According to DFT-PBEsol, interstitial H diffusion in rhombohedral LaAlO3 (path: the lowest for long-range travel within one plane, charge -1) (remark: not checked against measurements) has a migration barrier Em of 1.02 eV. According to RPBE on r2SCAN geometries, Si migration by the vacancy mechanism in WC (P-6m2) (on C's site, paired with a vacancy of C) (remark: not checked against measurements; activation energies built on it missed their lab check) has a migration barrier within the (001) plane of 3.29 eV, an upper-bound activation energy for migration in three dimensions of 6.40 eV and a highest transition-state energy among the impurity hops, referenced to the ground-state impurity–vacancy complex of 2.23 eV. According to RPBE, Al-Mo divacancy in Al5Mo (R-3c) (remark: the same calculation in r2SCAN missed its lab check on diffusion in compounds; a lower path may exist) has a basal-plane migration energy of 3.39 eV and an activation energy for diffusion in the basal plane (formation + migration), stoichiometric crystal at 300 °C of 5.11 eV. At the RPBE level, the Si adatom on Ru/Si-terminated Pnma Ru2Si(010) (ideal cut) (remark: the same calculation in r2SCAN missed its lab check on pure metals' adatoms; this ideal face wouldn't be stable in equilibrium) shows an Em∥, migration barrier in the [100] direction of 0.53 eV and a migration barrier perpendicular to [100] of 1.43 eV. At the DFT-r2SCAN level, Ru–Al vacancy pair in cubic ruthenium monoaluminide (Pm3̄m) (remark: this method missed its lab check on diffusion in compounds; its lowest form is 2 × Ru vacancy plus Ru on Al's site; a lower path may exist; uses lower magnetic states in which it wasn't relaxed) shows a migration barrier Em of 2.45 eV, an activation enthalpy of diffusion, ΔHf + ΔHm, at stoichiometry and 300 °C of 6.14 eV, a migration barrier relative to the lowest metastable state along the path of 2.27 eV and an Esp − E_unrec, saddle point minus unreconstructed defect of 1.54 eV. According to DFT-r2SCAN, interstitial Mo diffusion in NbC (Fm-3m, cubic) (remark: not checked against measurements) has an activation energy for migration in three dimensions of 0.31 eV and an E_sol of Mo at the highest saddle point (μ_Mo = E_bulk) of 9.65 eV. At the DFT-HSE06 level, interstitial B diffusion in beta-Si3N4 (path: the lowest for long-range travel along one line, charge +1) (remark: not checked against measurements) shows a migration barrier Em of 1.10 eV, a migration volume (positive if pressure raises the barrier) of 6.7 Å³, a ∂Em/∂ε_biax in the (001) plane, tensile strain positive of -241 meV/%, a minimum strain derivative of the migration barrier over orientations, uniaxial stress along [100] (tensile strain positive) of -185 meV/% and a (∂Em/∂ε)_max over orientations, uniaxial stress along [100], tension positive of 68 meV/%. At the optB86b-vdW on r2SCAN geometries level, interstitial Ru diffusion in IrO2 (P42/mnm, tetragonal) (remark: not checked against measurements) shows an energy barrier for migration parallel to [001] of 0.06 eV, an activation energy for migration in three dimensions of 1.41 eV and an E_sol of Ru at the highest saddle point (μ_Ru = E_bulk) of 4.85 eV.